Calculated properties

- monoclinic Ag3In2Mg4 (space group C2/m, no. 12): DFT (r2SCAN) absorption of a small sphere in water (400 to 700 nm) 10 μm²/μm³, absorption of a small sphere in water (700 to 1350 nm) 2.2 μm²/μm³
- monoclinic N2O3Zr3 (space group Cm, no. 8): r2SCAN with spin–orbit coupling valence spin splitting 8 meV, conduction spin splitting 0.00 meV
- Pt4Cu3Si (space group I4/mmm): DFT (r2SCAN) shear modulus 67.7 GPa, Young's modulus 184 GPa, Poisson ratio 0.36, density 15.4 g/cm³, hydrostatic bulk modulus 220 GPa, universal anisotropy index 1.1
- Sr2F5 (space group Ibam): DFT (r2SCAN) log moment slope with log volume 0.06, hydrostatic bulk modulus 73.0 GPa
- KNaMg2Cl6 (space group C2/c): r2SCAN+rVV10 electron effective mass 0.46 m_e
- orthorhombic Cl2CsFLi2 (space group Cmcm, no. 63): r2SCAN+rVV10 formation energy -2.49 eV/atom
- cubic F6LiNp (space group Fm-3m, no. 225): r2SCAN shifted to the HSE06 gap refractive index at long wavelengths 1.48, electronic permittivity 2.19, refractive index at 589 nm 1.49, Abbe number 47, onset of direct absorption at 1 per μm 3.92 eV, calculated onset above band gap 0.48 eV
- tetragonal NiRh2Zr (space group P4/mmm, no. 123): DFT (r2SCAN) resistivity times mean free path along worst axis 11.5 ×10⁻¹⁶ Ω m², spin polarisation of current -19 %
- monoclinic Ga3Zn7 (space group C2/m, no. 12): DFT (r2SCAN) permittivity at 633 nm (ε1) -19, permittivity at 633 nm (ε2) 41
- rhombohedral HfMgZr2 (space group R-3m, no. 166): DFT (r2SCAN) electrons per atom (filled shells, Hf 5d) 3.0, band centre from the Fermi level (filled shells, Hf 5d) -1.50 eV, electrons per atom (filled shells, Zr 4d) 3.2, band centre from the Fermi level (filled shells, Zr 4d) -1.35 eV
- SrZrSiO5 (space group C2/c): DFT (r2SCAN) mean Bader basin volume (Sr) 17.0 Å³, mean Bader basin volume (Zr) 10.0 Å³, mean Bader basin volume (Si) 2.9 Å³, mean Bader basin volume (O) 15.6 Å³
- monoclinic InO2W (space group C2/m, no. 12): hybrid DFT (HSE06) sizes of the largest moments within atomic spheres (W) 1.27 μB
- tetragonal Ni9Sb2W (space group P4/mmm, no. 123): DFT (r2SCAN) magnetisation 0.14 T, spin polarisation at Fermi level -9 %
- rhombohedral BaO3Pd (space group R-3m, no. 166): DFT (r2SCAN) energy above hull 57 meV/atom, cohesive energy 4.54 eV/atom, density 6.71 g/cm³
- NiRe2O8 (space group C2/m): r2SCAN+U+rVV10 shifted to the HSE06 gap refractive index at 589 nm (at 42° from c) 2.09, refractive index at 589 nm (along b) 2.11, refractive index at 589 nm (at 43° from a) 2.11
- monoclinic BaS5Th2 (space group P21/c, no. 14): r2SCAN with spin–orbit coupling valence spin splitting 0.00 meV, valence spin splitting coefficient α 0.00 eV Å, conduction spin splitting 0.00 meV, conduction spin splitting coefficient α 0.00 eV Å
- Cu2Fe3Sb(PO4)6 (space group P1): r2SCAN+U hole mass (at 8° from a) 6.3 m_e, hole mass (at 6° from the normal to the ac plane) 17 m_e, hole mass (at 21° from the normal to the ab plane) 35 m_e
- rhombohedral Ba2InPd6Zn (space group R-3, no. 148): DFT (r2SCAN) field gradient Vzz (In) -19.1 ×10²¹ V/m², field gradient's asymmetry (In) 0.00, quadrupole coupling size (In) 356 MHz, highest NQR line (In) 59.4 MHz
- EuCoAs2 (space group Cmcm): DFT (r2SCAN) states at the Fermi level per eV per atom of its element (Eu 5d) 0.26, states at the Fermi level per eV per atom of its element (Eu 4f) 0.78, states at the Fermi level per eV per atom of its element (Co 3d) 0.92, states at the Fermi level per eV per atom of its element (As 4s) 0.043, states at the Fermi level per eV per atom of its element (As 4p) 0.27
- orthorhombic Al5Ca2Cu5 (space group Pmmm, no. 47): DFT (r2SCAN) mean Bader basin volume (Ca) 13.5 Å³, mean Bader basin volume (Cu) 19.7 Å³, mean Bader basin volume (Al) 14.4 Å³
- tetragonal Al9Hf2Sc (space group P4/mmm, no. 123): DFT (r2SCAN) quadrupole coupling size (Hf) 156 MHz, highest NQR line (Hf) 33.4 MHz
- monoclinic Ca2Rh2Zn (space group C2/c, no. 15): DFT (r2SCAN) interband ε2 (0.5 eV) 51, interband ε2 (0.75 eV) 32, interband ε2 (1 eV) 27, interband ε2 (1.25 eV) 23, interband ε2 (1.5 eV) 20, interband ε2 (2 eV) 17
- orthorhombic PTa2Zr (space group Cmcm, no. 63): DFT (r2SCAN) electrons per atom (filled shells, Zr 4d) 3.1, band centre from the Fermi level (filled shells, Zr 4d) -2.00 eV, electrons per atom (filled shells, Ta 5d) 4.1, band centre from the Fermi level (filled shells, Ta 5d) -2.24 eV, electrons per atom (filled shells, P 3p) 3.6, band centre from the Fermi level (filled shells, P 3p) -4.99 eV
- monoclinic Br2IMn (space group Cm, no. 8): r2SCAN+U+rVV10 mean Bader charge (Mn) 1.33 e, mean Bader charge (I) -0.24 e, mean Bader charge (Br) -0.55 e